formula	case	functional	remark	result
gaseous SnMe3(OSiH3)	name: trimethyl(siloxo)tin	G0W0@ωB97X-D3(BJ)//ωB97X-D3(BJ)	-	IE of occupied level 1, numbered from the top with degenerate levels merged 10.2 eV
gaseous Ru(EtCp)(CO)	name: carbonyl(ethylcyclopentadienyl)ruthenium	G0W0@ωB97X-D3(BJ)//ωB97X-D3(BJ)	not checked against measurements	IE of occupied level 1, numbered from the top with degenerate levels merged 6.4 eV; IE of occupied level 2, numbered from the top with degenerate levels merged 7.1 eV; IE of occupied level 3, numbered from the top with degenerate levels merged 7.5 eV; IE of occupied level 4, numbered from the top with degenerate levels merged 7.7 eV; IE of occupied level 5, numbered from the top with degenerate levels merged 8.2 eV; IE of occupied level 6, numbered from the top with degenerate levels merged 8.5 eV
gaseous Ta(SH)2	name: bis(sulfanyl)tantalum	G0W0@ωB97X-D3(BJ)//ωB97X-D3(BJ)	not checked against measurements; a ground state's spin is unsure	IE of occupied level 1, numbered from the top with degenerate levels merged 7.2 eV; IE of occupied level 2, numbered from the top with degenerate levels merged 7.8 eV; IE of occupied level 3, numbered from the top with degenerate levels merged 7.8 eV; IE of occupied level 4, numbered from the top with degenerate levels merged 10.3 eV; IE of occupied level 5, numbered from the top with degenerate levels merged 10.7 eV; IE of occupied level 6, numbered from the top with degenerate levels merged 10.8 eV
gaseous Ti(SiH3)(NMe2)3	name: tris(dimethylamido)(silyl)titanium	G0W0@ωB97X-D3(BJ)//ωB97X-D3(BJ)	not checked against measurements	IE of occupied level 1, numbered from the top with degenerate levels merged 8.1 eV; IE of occupied level 2, numbered from the top with degenerate levels merged 8.6 eV; IE of occupied level 3, numbered from the top with degenerate levels merged 11.2 eV; IE of occupied level 4, numbered from the top with degenerate levels merged 11.3 eV; IE of occupied level 5, numbered from the top with degenerate levels merged 11.3 eV; IE of occupied level 6, numbered from the top with degenerate levels merged 13.2 eV
gaseous ZnEt(OEt)	name: ethoxo(ethyl)zinc	G0W0@ωB97X-D3(BJ)//ωB97X-D3(BJ)	-	IE of occupied level 1, numbered from the top with degenerate levels merged 9.6 eV
gaseous tBuOH	name: tert-butanol	G0W0@ωB97X-D3(BJ)//ωB97X-D3(BJ)	-	IE of occupied level 1, numbered from the top with degenerate levels merged 10.5 eV; IE of occupied level 2, numbered from the top with degenerate levels merged 11.7 eV; IE of occupied level 3, numbered from the top with degenerate levels merged 12.7 eV; IE of occupied level 4, numbered from the top with degenerate levels merged 12.9 eV; IE of occupied level 5, numbered from the top with degenerate levels merged 13.3 eV; IE of occupied level 6, numbered from the top with degenerate levels merged 13.7 eV
gaseous FeF2(CO)	name: carbonyldifluoroiron	G0W0@ωB97X-D3(BJ)//ωB97X-D3(BJ)	not checked against measurements	IE of occupied level 1, numbered from the top with degenerate levels merged 9.7 eV; IE of occupied level 2, numbered from the top with degenerate levels merged 11.2 eV; IE of occupied level 3, numbered from the top with degenerate levels merged 12.1 eV; IE of occupied level 4, numbered from the top with degenerate levels merged 12.6 eV; IE of occupied level 5, numbered from the top with degenerate levels merged 13.3 eV; IE of occupied level 6, numbered from the top with degenerate levels merged 13.4 eV
gaseous InCl2(OSiH3)	name: dichloro(siloxo)indium	G0W0@ωB97X-D3(BJ)//ωB97X-D3(BJ)	-	IE of occupied level 1, numbered from the top with degenerate levels merged 11.5 eV
gaseous Hf(MeCp)(NMe2)3	name: tris(dimethylamido)(methylcyclopentadienyl)hafnium	G0W0@ωB97X-D3(BJ)//ωB97X-D3(BJ)	not checked against measurements	IE of occupied level 1, numbered from the top with degenerate levels merged 7.4 eV; IE of occupied level 2, numbered from the top with degenerate levels merged 8.0 eV; IE of occupied level 3, numbered from the top with degenerate levels merged 8.7 eV; IE of occupied level 4, numbered from the top with degenerate levels merged 9.0 eV; IE of occupied level 5, numbered from the top with degenerate levels merged 10.8 eV; IE of occupied level 6, numbered from the top with degenerate levels merged 12.5 eV
gaseous Cu(CO)3	name: tricarbonylcopper	G0W0@ωB97X-D3(BJ)//ωB97X-D3(BJ)	not checked against measurements	IE of occupied level 1, numbered from the top with degenerate levels merged 5.9 eV; IE of occupied level 2, numbered from the top with degenerate levels merged 10.5 eV; IE of occupied level 3, numbered from the top with degenerate levels merged 11.0 eV; IE of occupied level 4, numbered from the top with degenerate levels merged 11.3 eV; IE of occupied level 5, numbered from the top with degenerate levels merged 15.4 eV; IE of occupied level 6, numbered from the top with degenerate levels merged 15.9 eV
gaseous ZrO(OH)	name: hydroxooxozirconium	G0W0@ωB97X-D3(BJ)//ωB97X-D3(BJ)	not checked against measurements	IE of occupied level 1, numbered from the top with degenerate levels merged 6.8 eV; IE of occupied level 2, numbered from the top with degenerate levels merged 10.9 eV; IE of occupied level 3, numbered from the top with degenerate levels merged 11.3 eV; IE of occupied level 4, numbered from the top with degenerate levels merged 12.2 eV; IE of occupied level 5, numbered from the top with degenerate levels merged 12.5 eV; IE of occupied level 6, numbered from the top with degenerate levels merged 16.6 eV
gaseous SiH3Et	name: ethylsilane	G0W0@ωB97X-D3(BJ)//ωB97X-D3(BJ)	-	IE of occupied level 1, numbered from the top with degenerate levels merged 11.2 eV; IE of occupied level 2, numbered from the top with degenerate levels merged 12.2 eV; IE of occupied level 3, numbered from the top with degenerate levels merged 13.1 eV; IE of occupied level 4, numbered from the top with degenerate levels merged 13.5 eV; IE of occupied level 5, numbered from the top with degenerate levels merged 14.9 eV; IE of occupied level 6, numbered from the top with degenerate levels merged 15.7 eV
gaseous MnI(CO)5	name: pentacarbonyliodomanganese	G0W0@ωB97X-D3(BJ)//ωB97X-D3(BJ)	not checked against measurements	IE of occupied level 1, numbered from the top with degenerate levels merged 8.5 eV; IE of occupied level 2, numbered from the top with degenerate levels merged 9.4 eV; IE of occupied level 3, numbered from the top with degenerate levels merged 9.6 eV; IE of occupied level 4, numbered from the top with degenerate levels merged 9.9 eV; IE of occupied level 5, numbered from the top with degenerate levels merged 15.0 eV; IE of occupied level 6, numbered from the top with degenerate levels merged 15.3 eV
gaseous BCl	name: boron monochloride	G0W0@ωB97X-D3(BJ)//ωB97X-D3(BJ)	-	IE of occupied level 1, numbered from the top with degenerate levels merged 10.2 eV; IE of occupied level 2, numbered from the top with degenerate levels merged 14.0 eV; IE of occupied level 3, numbered from the top with degenerate levels merged 17.4 eV
gaseous TaCl3(OMe)	name: trichloro(methoxo)tantalum	G0W0@ωB97X-D3(BJ)//ωB97X-D3(BJ)	not checked against measurements	IE of occupied level 1, numbered from the top with degenerate levels merged 7.2 eV; IE of occupied level 2, numbered from the top with degenerate levels merged 11.4 eV; IE of occupied level 3, numbered from the top with degenerate levels merged 11.6 eV; IE of occupied level 4, numbered from the top with degenerate levels merged 11.7 eV; IE of occupied level 5, numbered from the top with degenerate levels merged 12.2 eV; IE of occupied level 6, numbered from the top with degenerate levels merged 12.2 eV
gaseous TaH5	name: tantalum pentahydride	G0W0@ωB97X-D3(BJ)//ωB97X-D3(BJ)	not checked against measurements	IE of occupied level 1, numbered from the top with degenerate levels merged 11.3 eV; IE of occupied level 2, numbered from the top with degenerate levels merged 11.6 eV; IE of occupied level 3, numbered from the top with degenerate levels merged 11.9 eV; IE of occupied level 4, numbered from the top with degenerate levels merged 13.8 eV
gaseous PO(OMe)2	name: dimethoxooxophosphorus	G0W0@ωB97X-D3(BJ)//ωB97X-D3(BJ)	not checked against measurements	IE of occupied level 1, numbered from the top with degenerate levels merged 9.1 eV; IE of occupied level 2, numbered from the top with degenerate levels merged 11.4 eV; IE of occupied level 3, numbered from the top with degenerate levels merged 11.7 eV; IE of occupied level 4, numbered from the top with degenerate levels merged 12.0 eV; IE of occupied level 5, numbered from the top with degenerate levels merged 12.8 eV; IE of occupied level 6, numbered from the top with degenerate levels merged 13.2 eV
gaseous SiMe2(NEtMe)	name: (ethylmethylamido)dimethylsilicon	G0W0@ωB97X-D3(BJ)//ωB97X-D3(BJ)	not checked against measurements	IE of occupied level 1, numbered from the top with degenerate levels merged 6.7 eV; IE of occupied level 2, numbered from the top with degenerate levels merged 8.7 eV; IE of occupied level 3, numbered from the top with degenerate levels merged 9.4 eV; IE of occupied level 4, numbered from the top with degenerate levels merged 10.8 eV; IE of occupied level 5, numbered from the top with degenerate levels merged 11.1 eV; IE of occupied level 6, numbered from the top with degenerate levels merged 11.7 eV
gaseous SbCl2(OMe)	name: dichloro(methoxo)antimony	G0W0@ωB97X-D3(BJ)//ωB97X-D3(BJ)	-	IE of occupied level 1, numbered from the top with degenerate levels merged 10.7 eV
gaseous AlCl3(py)	name: trichloro(pyridine)aluminium	G0W0@ωB97X-D3(BJ)//ωB97X-D3(BJ)	-	IE of occupied level 1, numbered from the top with degenerate levels merged 10.9 eV
gaseous RhI2	name: rhodium diiodide	G0W0@ωB97X-D3(BJ)//ωB97X-D3(BJ)	not checked against measurements; a ground state's spin is unsure	IE of occupied level 1, numbered from the top with degenerate levels merged 9.5 eV; IE of occupied level 2, numbered from the top with degenerate levels merged 9.6 eV; IE of occupied level 3, numbered from the top with degenerate levels merged 9.7 eV; IE of occupied level 4, numbered from the top with degenerate levels merged 10.3 eV; IE of occupied level 5, numbered from the top with degenerate levels merged 10.3 eV; IE of occupied level 6, numbered from the top with degenerate levels merged 10.3 eV
gaseous Rh(acac)(C2H4)2	name: (acetylacetonato)bis(ethylene)rhodium	G0W0@ωB97X-D3(BJ)//ωB97X-D3(BJ)	not checked against measurements	IE of occupied level 1, numbered from the top with degenerate levels merged 7.5 eV; IE of occupied level 2, numbered from the top with degenerate levels merged 8.2 eV; IE of occupied level 3, numbered from the top with degenerate levels merged 8.3 eV; IE of occupied level 4, numbered from the top with degenerate levels merged 8.5 eV; IE of occupied level 5, numbered from the top with degenerate levels merged 8.9 eV; IE of occupied level 6, numbered from the top with degenerate levels merged 9.5 eV
gaseous Ru(allyl)Br(CO)	name: (allyl)bromo(carbonyl)ruthenium	G0W0@ωB97X-D3(BJ)//ωB97X-D3(BJ)	not checked against measurements	IE of occupied level 1, numbered from the top with degenerate levels merged 8.6 eV; IE of occupied level 2, numbered from the top with degenerate levels merged 9.0 eV; IE of occupied level 3, numbered from the top with degenerate levels merged 9.4 eV; IE of occupied level 4, numbered from the top with degenerate levels merged 9.9 eV; IE of occupied level 5, numbered from the top with degenerate levels merged 10.7 eV; IE of occupied level 6, numbered from the top with degenerate levels merged 11.1 eV
gaseous BuPO3H2	name: butylphosphonic acid	G0W0@ωB97X-D3(BJ)//ωB97X-D3(BJ)	-	IE of occupied level 1, numbered from the top with degenerate levels merged 11.0 eV; IE of occupied level 2, numbered from the top with degenerate levels merged 11.2 eV; IE of occupied level 3, numbered from the top with degenerate levels merged 12.1 eV; IE of occupied level 4, numbered from the top with degenerate levels merged 12.4 eV; IE of occupied level 5, numbered from the top with degenerate levels merged 12.7 eV; IE of occupied level 6, numbered from the top with degenerate levels merged 13.1 eV